Computed values

Calculations on Mg-substituted anatase TiO2 with 1 Mg on the Ti sublattice and 1 vacancy on the O sublattice per 12 f.u. (lowest arrangement found, stress-free, space group P1) with r2SCAN+rVV10 (remark: not checked against measurements) yield an effective coordination number of Mg of 4.9, a largest displacement of Mg from its ideal site of 0.12 Å and a largest displacement of O from its ideal site of 1.23 Å.
With r2SCAN+rVV10, we obtain for antipolar orthorhombic (Pbca) Hf0.5Zr0.5O2 doped with 6.25 cat.% Mg, charge-compensated by oxygen vacancies on 3.12% of the O sites (stress-free, one quasi-random Hf15Zr15Mg2O62 cell) an effective coordination number of Mg of 5.6, a mean bond length of Mg of 2.114 Å, an effective coordination number of Hf of 6.7, a mean bond length of Hf of 2.126 Å, an effective coordination number of Zr of 6.6 and a mean bond length of Zr of 2.142 Å.